Simulation summary

Within r2SCAN meta-GGA, the (11-3) surface of Ni5Pt10CuZn3Al (space group Pm) (remark: on the first side of (11−3), O next to Al, H to Pt) is found to have a barrier to splitting adsorbed H2O in r2SCAN of 0.50 eV and a transition-state energy for splitting H2O in r2SCAN of -0.14 eV.
CuNaSe (space group P4/nmm) was studied in DD-r2SCANH with spin-orbit coupling, where its excess of the least direct gap over the band gap by DD-r2SCANH equals 0.00 eV.